r²SCAN+rVV10 gives the reaction Si-Si + H2 → Si-H + H-Si of one molecule with one Si-Si bond in Si$_{52}$N$_{56}$H$_{16}$ supercell representing Si-rich amorphous SiN:H with 13 at% H (at one 2.6 Å bond picked for a low transition state, with the attacked Si bonded to 2 N and 2 Si, and the leaving Si to 1 N and 3 Si at angles of 109°, 112° and 126° to the bond, in the product) (remark: the glass is a bond-switching model) an attacked silicon to leaving silicon distance of 3.38 Å, a Si(attacked)–H(attacking, from the molecule) distance of 1.48 Å, a distance between the molecule's attacking and transferred hydrogen atoms of 1.88 Å and a separation between the departing silicon and the hydrogen being transferred of 1.47 Å. r²SCAN+rVV10 gives the reaction Si-Si + HCl → Si-Cl + H-Si of one molecule with one Si-Si bond in hydrogenated amorphous silicon, with 10% H (modelled as H12Si108) (at one 2.33 Å bond picked for a low transition state, with the attacked Si bonded to 4 Si, and the leaving Si to 4 Si at angles of 89°, 111° and 134° to the bond, in the product) (remark: a learned potential made the glass) an attacked silicon to leaving silicon distance of 2.83 Å, a d(Si–Cl) between the attacked atom and the Cl from the molecule of 2.22 Å, a Cl–H distance (Cl from the molecule, H the transferred atom) of 2.54 Å and a separation between the departing silicon and the hydrogen being transferred of 1.55 Å. r²SCAN+rVV10 gives the reaction Si-Si + HCl → Si-Cl + H-Si of one molecule with one Si-Si bond in SiOₓ (amorphous, x = 1.5, cell formula Si$_{44}$O$_{66}$) (final state, representative 2.33 Å Si–Si bond, attacked Si with 3 O + 1 Si neighbours, leaving Si with 1 O + 3 Si neighbours at 104°, 108°, 114° to the bond) (remark: the glass is a bond-switching model) an attacked silicon to leaving silicon distance of 4.34 Å, a d(Si–Cl) between the attacked atom and the Cl from the molecule of 2.03 Å, a Cl–H distance (Cl from the molecule, H the transferred atom) of 4.77 Å and a separation between the departing silicon and the hydrogen being transferred of 1.50 Å.